Sc5BN6 [P2/m] by r2SCAN0 → computed lowest direct bandgap 2.131 eV
zinc silicon nitride (ZnSiN2) [I-42d], at 10 GPa by DFT-r2SCAN → computed lowest direct bandgap 3.947 eV